- La2Ni2Sn (Immm): r2SCAN enthalpy of formation -0.5 eV/atom
- Cs3Sn2Sb2Br (Fmmm): r2SCAN wavenumber of the most intense Raman band in the region above 50 cm⁻¹ 114 cm-1, Raman scattering efficiency of the strongest peak above 50 cm⁻¹ 6134.1 10⁻⁹ per cm and steradian, combined scattering efficiency of all Raman peaks above 50 cm⁻¹ (longitudinal optical phonons omitted) 13253.1 10⁻⁹ per cm and steradian, strongest-peak-to-total Raman area ratio A_peak/A_total 46 %, maximum zone-center phonon frequency without the nonanalytic correction 213 cm-1
- KCu3Te3 (Pm-3n): r2SCAN enthalpy of formation -0.4 eV/atom
- LiCoNbSe4 (P3m1): PBEsol with the coupling to phonons linear specific heat coefficient 15.24 mJ/(mol K²)
- CaSn (Cmcm): linear response in PBEsol electron-phonon coupling constant 0.40
- YSeF (Cmcm): r²SCAN+D4 enthalpy of formation -3.1 eV/atom
- RbMo3S3 (P63/m): r2SCAN plasma energy (minimum over polarisation directions) 0.02 eV, flat-surface absorptance averaged over the solar spectrum 66 %, visible light transmittance of a film 200 nm thick 6 %, intermediate principal plasma energy normalized to the largest 0.01
- Mg3Pd3GeSb2 (Imm2), wavelength: 633, thickness: 10: PBEsol, for the best-conducting or the mean polarisation ħω_p of the lowest plasmon (most conductive polarisation or polarisation average) 2.19 eV